Task: estimate the DFT-PBEsol result for a two-dimensional structure of ordered In0.5Ga0.5S0.25Se0.75.
Answer: heat of formation -0.5 eV atom⁻¹